Calculated properties

monoclinic Cu2PSe3 in No. 14 by r2SCAN+rVV10 -> net spin moment 0.00 μ_B/atom
Al2Ge2O7 in C2/c, neutral Al vacancy by r2SCAN+rVV10 -> total magnetic moment change ΔM upon vacancy formation 1 μB
orthorhombic C2GaHf4 in No. 63, (130) surface by r2SCAN -> E_surf 1.94 J/m2
trigonal CuMgNaTe2 in No. 156 by r2SCAN+rVV10 -> net spin moment 0.00 μ_B/atom